## SrCa2As2 in P-3m1, Bi substituting for Ca, 1 in 12
DFT (r2SCAN) results
substitution energy E_sub: 2.73 eV

## Ca3Cu2 in P4/mbm, Pt substituting for Cu, 1 in 12
DFT-LDA results
remark: doubtful: it includes the strain energy of another functional's geometry
substitution energy E_sub: -2.15 eV